Formula	Symmetry	Case	Functional	Remark	Result
wurtzite MgTe	P6₃mc	(112̄0) slab, 11.4 Å thick layer	PW91	-	surface energy per unit area 0.3 J m⁻²
orthorhombic NbPt₂Al₃	Pmc2₁	(110) slab, 7.4 Å thick layer	MACE-MPA-0 (machine-learned potential)	-	surface energy per unit area 1.5 J m⁻²
IrCo5	Cmmm	(010) surface, 21.0 Å film	MACE-MPA-0 (machine-learned potential)	-	surface energy per unit area 2.7 J m⁻²
orthorhombic MoSeTe	Pmn2₁	-	DFT-LDA	doubtful: it includes the strain energy of another functional's geometry	ΔE_f -0.4 eV atom⁻¹